formula & symmetry & system & theory & remark & result \\
\hline
calcium gallate & C2, monoclinic & - & DD-RSH-CAM with spin-orbit coupling & - & theoretical electronic band gap 6.5 eV \\
27R-silicon carbide & R3m, rhombohedral & - & a photovoltaic cell's simulation (drift-diffusion, with HSE06's gap and AMSET on r2SCAN's bands) & - & PCE under a 520 nm laser 0.00 % \\
Al2CTe & I-42d & - & DFT-r2SCAN & - & magnetization M 0.0 Bohr magnetons per atom \\
Os1 Ti3 & Fm$\bar{3}$m, cubic & - & the RPA on formation and cohesion (on r2SCAN's orbitals) & from hcp Ti & RPA-calculated E$_{form}$ -0.256 eV atom⁻¹ \\
NaPbScO4 & Pmc21 & - & DFT-r2SCAN & - & modulus of elasticity in shear 56 GPa; modulus of elasticity 143 GPa \\
potassium plumbite & P$\bar{1}$, triclinic & - & r2SCAN+rVV10 & - & theoretical electronic band gap 2.2 eV \\
F2 S1 Sr2(01$\bar{1}$1) surface & P$\bar{3}$m1, trigonal & - & DFT-r2SCAN & - & E$_{surf}$ 0.4 J/m2 \\
ScNi5 & P6/mmm & - & DFT-r2SCAN & - & modulus of elasticity in shear 86 GPa; modulus of elasticity 222 GPa \\
F2 Hg3 Se2(100) surface & I2$_{1}$3, cubic & - & r2SCAN+rVV10 & - & E$_{surf}$ 0.5 J/m2 \\
sodium dimolybdate(001) surface & Cmce, orthorhombic & - & DFT-r2SCAN & - & E$_{surf}$ 0.5 J/m2 \\
La3 Te4 & I$\bar{4}$3d, cubic & - & DFT-r2SCAN & - & theoretical electronic band gap 0.0 eV \\
cubic antiperovskite Sr$_{3}$SbN & - & - & r2SCAN+rVV10 & - & ΔE$_{f}$ -1.2 eV atom⁻¹ \\
K1 Nb1 S2 & P6$_{3}$/mmc, hexagonal & - & r2SCAN+rVV10 & - & bulk modulus 81 GPa \\
Pt4SeS3 & P-4m2 & (203) surface & DFT-r2SCAN & may be polar & E$_{surf}$ 1.0 J/m2 \\
Cs1 Gd1 S4 & P4/nbm, tetragonal & - & DFT-r2SCAN & - & ρ$_{calc}$ 4.43 g/cm^3; decomposition energy (negative if stable) 9 meV per atom; cohesive energy 4.16 eV atom⁻¹ \\
C1 Hf2 Mg1 & P6$_{3}$/mmc, hexagonal & - & DFT-r2SCAN & - & mean atomic volume 18 Å^3/atom \\